the MoSi2–Si(110) interface, with segregated Te was studied in r²SCAN with HSE06 band edges (remark: this method failed its lab check), where its barrier height ΦBn equals 0.27 eV and its barrier height ΦBp equals 0.85 eV.
InGa3N4(010) [Cm] [wurtzite (11-20)] with a MgAu(110) [Pm-3m] overlayer was studied in r²SCAN+rVV10 with HSE06 band edges (remark: this method failed a lab check: a barrier's change between two metals on one substrate), where its barrier height ΦBn equals 0.87 eV and its barrier height ΦBp equals 1.32 eV.
Within r²SCAN with HSE06 band edges, the Mo3Si–O-terminated diamond(001) interface (remark: this method failed its lab check) is found to have a barrier height ΦBn of 2.94 eV and a barrier height ΦBp of 2.35 eV.
Ga2O3(0001) [R-3c] with a Ti3Al(0001) [P63/mmc] overlayer was studied in r²SCAN+rVV10 with HSE06 band edges (remark: this method failed a lab check: a barrier's change between two metals on one substrate), where its barrier height ΦBn equals 0.27 eV and its barrier height ΦBp equals 4.36 eV.
Bi(0001) on LaInO3(100) (orthorhombic perovskite structure) was studied in r²SCAN+rVV10 with HSE06 band edges, where its barrier height ΦBn equals 1.69 eV.
Within r²SCAN with HSE06 band edges, Nb5Si3 on Si(001), with segregated Mo (remark: this method failed its lab check) is found to have a barrier height ΦBn of 0.46 eV and a barrier height ΦBp of 0.66 eV.
Within r²SCAN with hybrid band edges, a-TiO2 on a 3C-SiC substrate (remark: a learned potential made the glass; this method failed its lab check) is found to have a conduction-band offset ΔEc (TiO2 relative to 3C-SiC) of 0.637 eV and a valence-band offset ΔEv (barrier for holes) of 1.802 eV.
the ZrCr2–Si(001) interface was studied in r²SCAN with HSE06 band edges (remark: this method failed its lab check), where its barrier height ΦBn equals 0.46 eV and its barrier height ΦBp equals 0.66 eV.